crystal & symmetry & functional & E$_{form}$ [eV per atom] & experiment \\
\hline
Sr$_{2}$RbCs$_{2}$Br$_{7}$ & I4/mmm & r²SCAN+rVV10 & -2.19 & - \\
Pt$_{2}$Pd$_{5}$Ni$_{4}$ & C2/m & r2SCAN & -0.02 & - \\
AlZnAu$_{2}$Ba & I$\bar{4}$m2 & r2SCAN & -0.60 & - \\
Pd$_{6}$DyNaO$_{8}$ & Pm$\bar{3}$ & r2SCAN & -1.28 & - \\
NpY$_{2}$O$_{6}$ & P4$_{2}$/mnm & r2SCAN & -3.55 & - \\
PtNa$_{2}$Br$_{6}$ & P2$_{1}$/c & r²SCAN+rVV10 & -1.01 & PtNa2Br6 (phase not stated): formation enthalpy = -221.8 kcal/mol (298 K) \\
Pu$_{2}$NaCl$_{8}$ & C2/m & r²SCAN+rVV10 & -2.25 & - \\
AlSrAs & Pnma & r²SCAN+rVV10 & -0.93 & - \\
Mn$_{4}$ZnCu$_{3}$O$_{12}$ & Im$\bar{3}$ & r²SCAN+U & -1.45 & - \\
Zn$_{3}$Ni$_{2}$Hf$_{2}$ & C2/m & r2SCAN & -0.40 & - \\
CaCo2O2(PO4)2 & Fddd & r²SCAN+U & -1.99 & - \\
TmDy$_{3}$Li$_{4}$Te$_{8}$ & R$\bar{3}$m & r²SCAN+rVV10 & -1.52 & - \\